HSE06+D3 gives C2HgN2O2 [Cmce] a distance from mercury to the furthest atom in its first coordination sphere of 2.021 angstrom.

DFT-r2SCAN gives Hg5Se3Te2 [Imm2] (at 2 GPa) a distance from mercury to the furthest atom in its first coordination sphere of 2.845 angstrom and a relative volume change of -4.025 %.

DFT-HSE06 gives orthorhombic ordered Cd0.5Hg0.5S [No. 33] (-1.5% biaxial strain in the (001) plane) a distance from mercury to the furthest atom in its first coordination sphere of 2.552 angstrom and a (001) out-of-plane strain of 1.325 %.

r2SCAN+D3(BJ) predicts that monoclinic C2H6Hg2O6S2 [No. 15] (at 1.5 GPa) has a distance from mercury to the furthest atom in its first coordination sphere of 2.241 angstrom and a relative volume change of -5.836 %.

DFT-HSE06 gives monoclinic BeZnHg3Te5 [No. 6] (-1% biaxial strain in the (001) plane) a distance from mercury to the furthest atom in its first coordination sphere of 2.813 angstrom and a (001) out-of-plane strain of 0.684 %.

DFT-r2SCAN gives triclinic Zn2HgTe3 [No. 1] (-2.4% uniaxial strain along [001]) a distance from mercury to the furthest atom in its first coordination sphere of 3.249 angstrom and an average transverse strain of 0.917 %.

DFT-r2SCAN predicts that orthorhombic Hg6ZnCd5Se4Te8 [No. 42] has a distance from mercury to the furthest atom in its first coordination sphere of 2.837 angstrom.

DFT-r2SCAN gives monoclinic Cu2HgSnSTe3 [No. 8] (+3% uniaxial strain along [010]) a distance from mercury to the furthest atom in its first coordination sphere of 2.844 angstrom and an average transverse strain of -0.918 %.